Calculations on a Hg-for-In substitution (Hg$_{\mathrm{In}}$) in cubic indium oxide (charge 0, spin 1/2, on the In site with 6 O at a mean 2.19 Å, about C2 symmetry, nucleus: In with 6 O at 2.11 to 2.22 Å, 4.17 Å from the atom with the most spin, mean of 2 alike) with HSE06 (remark: the isotropic part lacks core polarization) yield a smallest-magnitude principal component of the indium-115 hyperfine interaction of -23.1 MHz, a ¹¹⁵In A-tensor principal component (middle in magnitude) of -23.7 MHz and a ¹¹⁵In HFC tensor principal value of greatest magnitude of -24.9 MHz.